Simulation summary

At the RPBE level, F at a vacancy of Ni near Ni on Al's site in Al1 Ni1 [No. 221] (remark: not checked against measurements) shows a formation energy relative to that of off-center F on Al's site of -0.65 eV.